Simulation summary

Calculations on the thermal ALD cycle Ru(Me-amd)2(CO)₂ / purge / O₃ / purge for Ru on Ru(101̄1) (doses: 10 Pa for 2 s then 100 Pa for 10 s, with 5 s purges, Me-amd: N,N'-dimethylacetamidinate) with a mean-field microkinetic model on rev-vdW-DF2 (worse than guessing on published processes) (remark: this model missed its lab check; the precursor already loosens a ligand as it lands; the model has no sink for the precursor's carbon, so any that stays limits growth; saturation is unsure, as dense layers rebuild the surface; self-limited growth) yield a net Ru atom uptake per ALD cycle at 300 °C of 5.2 atoms/nm² and a net Ru atom uptake per ALD cycle at 400 °C of 5.5 atoms/nm². Calculations on a titanium interstitial in rhombohedral diantimony tritelluride (R3̄m) with hybrid DFT (HSE06) (remark: an unsure finite-size correction; a lower state may be missing; a charge may not be stable; unreliable, as a larger cell changes the relaxation energy greatly; this method missed its lab check on levels) yield a structural relaxation energy after a defect of charge +3 captures an electron of 0.05 eV. Calculations on an N atom (bonded to 2 C and Sn; N-C 1.44 to 1.45 Å, N-Sn 2.07 Å) of intact adsorbed Sn(NMe2)4 on HfO₂(1̄11) (monoclinic, hydroxylated, 2.3 terminal OH nm⁻² + 2.3 bridging OH nm⁻²) (θ = 0.76 nm⁻²) with PBEsol ΔSCF on r2SCAN+rVV10 geometries (remark: not checked against measurements; at best metastable, as a reacted form is lower) yield a shift in N 1s binding energy from that of N bonded to 2 C and Sn in tetrakis(dimethylamido)tin(IV) vapour of -0.59 eV. With ωB97X-D3(BJ), we obtain for the bimolecular gas-phase exchange MoO₂Cl₂ + In(CH₃)₃ → MoO₂(CH₃)Cl + In(CH₃)₂Cl an entropy of activation at 298 K and 1 bar from the separated reactants, singlet pathway of -185.7 J/(mol K) and a change in zero-point energy from the separated reactants to the singlet-path transition state of 5.3 kJ mol⁻¹.